C10H11BrO3 [#9] by r2SCAN+rVV10 -> electron effective mass m* 19.00 m_e
FeI2F2 [#65] by r2SCAN+U+rVV10 -> volume 22.1 Å³/atom
Ba3Nb2O2(PO4)4 [#2] by HSE06 -> calculated smallest direct gap 4.91 eV, calculated Eg^SOC 4.90 eV
Nb4Mo2Sn3C3 [#15] by r²SCAN -> Drude plasma frequency 3.82 eV, root-mean-square Fermi velocity 3.90 ×10⁵ m/s, ρ0λ product 14.7 ×10⁻¹⁶ Ω m², minimum plasma frequency 2.74 eV, largest intraband plasma frequency 4.30 eV, electrical resistivity times electron mean free path (ρ·λ) for transport along the best axis 12.0 ×10⁻¹⁶ Ω m²
Y2HfPt3Si4 [#115] by r²SCAN -> volume 18.1 Å³/atom
Y3IrSi2 [#62] by r²SCAN -> electronic density of states at the Fermi level N(EF) 0.49 per eV per atom
NbMnP2 [#62] by r²SCAN -> principal component of the electric field gradient at the niobium site -2.78 ×10²¹ V/m², EFG asymmetry parameter η at the Nb site 1, absolute value of the nuclear quadrupole coupling constant of niobium 21.5 MHz, highest Nb NQR frequency 3.28 MHz, principal component of the electric field gradient at the manganese site -1.60 ×10²¹ V/m², EFG asymmetry parameter η at the Mn site 0.28
V2(PO4)(P2O7) [#2] by r2SCAN+U -> first-neighbor distance r(P–O) 1.50 Å, first-neighbor distance r(V–O) 1.78 Å
TaWFe4 [#216] by r²SCAN -> ⟨V_Bader⟩(Ta) 14.2 Å³, ⟨V_Bader⟩(W) 17.6 Å³, ⟨V_Bader⟩(Fe) 11.8 Å³
Ce4PaO10 [#139] by r²SCAN -> Ce 5d orbital occupancy per atom 1.3, cerium 5d band centre (filled states only, Fermi level at zero) -4.89 eV, Ce 4f orbital occupancy per atom 0.9, cerium 4f band centre (filled states only, Fermi level at zero) -2.67 eV, Pa 6d orbital occupancy per atom 1.5, protactinium 6d band centre (filled states only, Fermi level at zero) -5.78 eV
NaAg3ZrTe4 [#215] by r2SCAN with spin–orbit coupling -> ΔSO 0.28 eV, valence-band spin splitting 2 meV, SOC-induced conduction-band spin splitting 0.00 meV, spin-splitting strength α in the conduction band 0.06 eV Å
Ti2Pd5Au [#55] by r²SCAN -> Fermi-level DOS including spin-orbit effects 0.80 per eV per atom
KAg2Sb2 [#12] by r2SCAN+rVV10 -> first-neighbor distance r(Ag–Sb) 2.81 Å, first-neighbor distance r(K–Ag) 3.49 Å
Rh2SnSb [#26] by r²SCAN -> electronic density of states at the Fermi level N(EF) 0.17 per eV per atom
Li2SrPbI6 [#146] by r2SCAN+rVV10 -> volume 37.1 Å³/atom
CaHg4F12 [#139] by r²SCAN -> Re εr at 633 nm wavelength 1.4, imaginary dielectric function ε2(633 nm) 0.39
Cu2HgO4 [I41/a] by r²SCAN -> G 43.4 GPa, Young's modulus 118 GPa, Poisson ratio 0.36, theoretical density 8.38 g/cc, bulk modulus 136 GPa, universal anisotropy index A^U 0.97
CsHoIn2Br6 [#146] by r2SCAN+rVV10 -> first-neighbor distance r(Ho–Br) 2.76 Å, first-neighbor distance r(In–Br) 3.14 Å, first-neighbor distance r(Cs–Br) 3.44 Å
Ni12Pd2Si7 [#174] by r²SCAN -> Drude plasma frequency 4.06 eV, root-mean-square Fermi velocity 4.66 ×10⁵ m/s, ρ0λ product 14.3 ×10⁻¹⁶ Ω m², minimum plasma frequency 3.57 eV, largest intraband plasma frequency 4.89 eV, electrical resistivity times electron mean free path (ρ·λ) for transport along the best axis 9.13 ×10⁻¹⁶ Ω m²
Cs3TcF7 [#127] by HSE06 -> calculated energy band gap 4.48 eV
Cs2CdBrCl3 [Immm] by r2SCAN+rVV10 -> calculated smallest direct gap 4.01 eV
TaNbC [#12] by r²SCAN -> Fermi-level DOS including spin-orbit effects 0.22 per eV per atom, E_coh with spin-orbit coupling 7.81 eV per atom
YZnIn [#44] by r²SCAN -> volume 22.7 Å³/atom
Ce3NiPt2Pb2Sn [#38] by r²SCAN -> ρλ product along the least favorable axis 51.9 ×10⁻¹⁶ Ω m², transport spin polarisation -6 %
NaLiPdF5 [#15] by HSE06 -> calculated smallest direct gap 2.87 eV
TlYBi2O6 [#146] by r²SCAN -> first-neighbor distance r(Tl–O) 2.20 Å, first-neighbor distance r(Y–O) 2.21 Å, first-neighbor distance r(Bi–O) 2.22 Å
Y5PdIn2 [#55] by r²SCAN -> ρλ product along the least favorable axis 49.0 ×10⁻¹⁶ Ω m²
NaAgGa2O4 [#82] by r²SCAN -> first-neighbor distance r(Ga–O) 1.84 Å, first-neighbor distance r(Na–O) 2.33 Å, first-neighbor distance r(Ag–O) 2.37 Å
PdPt3Ga4 [R3] by r²SCAN (remark: metallic, and in good metals electrons carry most of the heat) -> Pugh's ratio B/G 2.81, longitudinal wave velocity 4.40 km s⁻¹, shear wave velocity 2.16 km s⁻¹, mean acoustic wave velocity 2.43 km s⁻¹, Debye temperature θD 294 K, amorphous limit of the lattice thermal conductivity 0.80 W m⁻¹ K⁻¹
NiPtGe2 [#31] by r²SCAN -> ⟨ε2^inter⟩ (800–2500 nm) 27
Tl2VHCl6 [#14] by r2SCAN+U+rVV10 shifted to the HSE06 gap -> refractive index at 589 nm for light polarized at 32° to a 1.90, refractive index for 589 nm light polarised parallel to the b-axis 2.04, n (λ = 589 nm, E at 55° to c) 2.17
Ba2TiSeS3 [#71] by r2SCAN+rVV10 -> single-crystal elastic constant C11 110 GPa, single-crystal elastic constant C12 34.0 GPa, single-crystal elastic constant C13 40.7 GPa, single-crystal elastic constant C22 111 GPa, single-crystal elastic constant C23 31.0 GPa, single-crystal elastic constant C33 117 GPa